Crystal, Space group, System, Method, Remark, Result, experiment
Sn₂SSe₂Te, Pm, "freestanding sheet, 2 ML", r2SCAN+D3(BJ), doubtful, ionization energy 5.7 eV, -
ordered Mg₀.₅Zn₀.₅O, -, "(001)-oriented film, roughly 11 Å in thickness, outermost Zn sites occupied by Mn", DFT-PBEsol, -, net moment 0.5 μB/atom, -
NbMo (010) surface, Cmmm, 13.6 Å thick film, DFT (LDA), -, work function 4.8 eV, -
magnesium phosphide (0001) surface, P3̄m1, 13.0 Å thick film, DFT-PBEsol, -, electron affinity 2.2 eV, -
TiCrO₄ (100) surface, Pmn2₁, 7.3 Å thick film, WC, -, largest spin moment on one atom 2.422 μB, -
Ba₂HF₃, R3m, -, DFT-PBEsol, -, mean electron mass 1.59 m_e, -
CuPt-ordered InP₀.₅As₀.₅ (112̄0) surface, R3m, 6.3 Å thick film, DFT-HSE06, -, electron affinity 4.4 eV, -
BaNi2P2, I4/mmm, "(100) surface, 7.9 Å film", DFT (LDA), -, work function 4.0 eV, -
ordered Zr₀.₅Ti₀.₅Si₂, P2/c, "neutral vacant silicon site (Va_Si) (next to 5 Si, 1 Ti and 4 Zr), 36-atom host supercell", DFT-PBEsol, -, density of states within about 0.4 eV of the Fermi level 0.437 states/eV per atom, -
MnP-type PdSi, Pnma, "(010) surface, 5.1 Å film", DFT-PBEsol, -, mean distance to the nearest neighbour 2.383 Å; distance between the film's outermost nuclei 3.115 Å; shortest distance between two atoms 2.377 Å, -
B1 vanadium carbide (001) surface, -, 18.5 Å thick film, DFT (LDA), -, work function 4.8 eV, VC (Fm-3m): work function = 3.85 eV (298 K)
NbSiC₂ (112̄0) surface, P6₃mc, 4.8 Å thick film, DFT-r2SCAN, -, density of states within about 0.2 eV of the Fermi level 0.222 states/eV per atom, -
NaNO2, Imm2, "(110) surface, 6.1 Å film", revTPSS, doubtful: it includes the strain energy of another functional's geometry, surface energy 0.1 J/m2, -
ordered Ge₀.₁Si₀.₉, Cm, -, HSE06@PBE, "doubtful: the k-points may have missed a band edge, or a crossing of bands", theoretical widest gap near the Fermi level 1.239 eV; theoretical gap between filled and empty levels 1.239 eV, -
HfTaTe₄, P2/m, "freestanding sheet, 2 ML", PBE+D3(BJ), -, density of states within about 0.2 eV of the Fermi level 0.516 states/eV per atom, -
TaWS4, P-6m2, "neutral W vacancy, 24-atom cell, from the pure elements", PBE+D3(BJ), -, defect formation energy 6.3 eV, -